First-principles data

formula & space group & case & method & remark & result \\
\hline
monoclinic zirconia & P2$_{1}$/c & Si$_{Zr}$-Si$_{Zr}$, charge +1, C1 symmetry, local vibrational mode: the 2nd highest of 3 & r2SCAN meta-GGA & - & share of the mode's kinetic energy (on the defect's Si with the shorter distance to its nearest O) 0.45; share of the mode's kinetic energy (on an O 1.65 Å from the defect's Si) 0.25; share of the mode's kinetic energy (on an O 1.66 Å from the defect's Si) 0.22 \\
P-decorated Σ13 [-111](431) symmetrical tilt boundary in fcc copper & - & 1.02 solute atoms per nm² & RPBE & the same calculation in r2SCAN missed its lab check & segregation energy from its most stable site in bulk Cu (negative if bound) (most stable site) -0.77 eV \\
interstitially incorporated H close to where an amorphous Al$_{2}$O$_{3}$ film meets a single layer of MoS$_{2}$ & - & 0.4 Å into the monolayer MoS2 from interface 2, bonded to 1 O at charge +1, bonded to 1 Al at charge -1 & HSE06+D3(BJ) & one site in one model; one charge is only metastable; its depth differs with its charge; this method missed its lab check & transition level above valence band of monolayer MoS2 (+1/0) 3.48 eV; transition level below conduction band of monolayer MoS2 (+1/0) -1.36 eV; transition level above valence band of amorphous Al2O3 (+1/0) 4.61 eV; transition level below conduction band of amorphous Al2O3 (+1/0) 0.83 eV \\
bond scission in SiH$_{3}$CH$_{2}$CHCH$_{2}$* to give CH$_{2}$CHCH$_{2}$* and SiH$_{3}$* on NiSi(010) with a mixed Ni–Si termination (axis convention b < a < c) & - & - & harmonic transition-state theory on optB88-vdW//rev-vdW-DF2 & the same calculation in rev-vdW-DF2 missed its lab check on barriers; a much lower path may exist & log10 of the forward rate constant in s⁻¹ (200 °C) -2.0; log10 of the forward rate constant in s⁻¹ (300 °C) 0.8; log10 of the forward rate constant in s⁻¹ (400 °C) 2.8; log10 of the reaction probability per collision from the gas (300 °C) 0.0 \\
cubic yttrium oxide & Ia-3 & Hf$_{Y}$-H$_{i}$, in its lowest form at each charge & HSE06 hybrid DFT & the pair may not be bound; not checked against measurements & lowest principal value of the elastic dipole (positive if it expands the crystal) (charge +2, Fermi level at the valence band top) -5.6 eV; middle principal value of the elastic dipole (positive if it expands the crystal) (charge +2, Fermi level at the valence band top) -2.0 eV; highest principal value of the elastic dipole (positive if it expands the crystal) (charge +2, Fermi level at the valence band top) -1.1 eV \\
saddle point for the gas-phase SiH₂I₂ + (CH₃)₂NNH₂ → SiH₂INHN(CH₃)₂ + HI protonolysis reaction & - & singlet PES & ωB97X-D3(BJ) & - & H-I distance (forming bond) 1.81 Å; H-I Mayer bond order (forming bond) 0.73 \\
TiN(111) slab capped by a complete layer of NH in place of the next N plane & - & Cl atom (bonded to Al; accepting 2 H bonds from N; one of 3 alike) of intact adsorbed AlCl3, coverage 1.08 per nm² & r2SCAN ΔSCF on r2SCAN+rVV10 geometries & its lab check passed, but had no case like this; an idealized termination; a bond of the surface opens & core-level Cl 2p3/2 binding energy (from the Fermi level, calibrated to one measured line) 199.19 eV \\
CuPd & Pm-3m & (110) surface, 16.9 Å slab, relaxed in the 1×1 cell, cut between atomic planes 2.11 Å apart, with Cu and Pd outermost on both sides, for the outermost Cu atom & r2SCAN meta-GGA & - & outward displacement from the bulk site -0.02 Å; lateral displacement from the bulk site 0.00 Å; Bader charge 0.20 e; shortest Cu-Pd distance 2.563 Å \\
gaseous IrCp(C2Me2)(CO) & - & name: (2-butyne)(carbonyl)(cyclopentadienyl)iridium & G0W0@ωB97X-D3(BJ)//ωB97X-D3(BJ) & not checked against measurements & binding energy of occupied level 7 (counted from the highest, with levels of like energy grouped) 10.8 eV; binding energy of occupied level 8 (counted from the highest, with levels of like energy grouped) 10.9 eV; binding energy of occupied level 9 (counted from the highest, with levels of like energy grouped) 13.5 eV; binding energy of occupied level 10 (counted from the highest, with levels of like energy grouped) 14.0 eV; binding energy of occupied level 11 (counted from the highest, with levels of like energy grouped) 14.3 eV; binding energy of occupied level 12 (counted from the highest, with levels of like energy grouped) 14.4 eV \\
conversion of adsorbed Mo((CH$_{3}$)$_{3}$CN)2(N(CH$_{3}$)$_{2}$)2 into Mo((CH$_{3}$)$_{3}$CN)2(CH$_{3}$NCH$_{2}$)(N(CH$_{3}$)$_{2}$) and an H atom, both adsorbed, on molybdenum (110) precovered by 14.3 Si atoms per square nanometre & - & 1.75 nm² cell & rev-vdW-DF2 & this method missed its lab check on clean surfaces' barriers & energy of the transition state relative to the gas-phase reactant -0.43 eV \\
monoclinic hafnium oxide & P2$_{1}$/c & Sc$_{Hf}$-Cu$_{i}$, net spin 0 μB at charge 0 and 1 μB at charge -1, in a metastable form at charge 0 & HSE06 hybrid DFT & one charge is never the lowest (negative U); the host also self-traps holes; such values missed their lab check & emission width at 0 K (hole capture at charge -1) 0.54 eV \\
C diffusion along the Σ9 (221)[1-10] symmetric tilt grain boundary in fcc Ir & - & - & r2SCAN meta-GGA & this method missed its lab check & energy of the substitutional C above the most stable state of C there 1.65 eV; energy of the interstitial C above the most stable state of C there 0.00 eV \\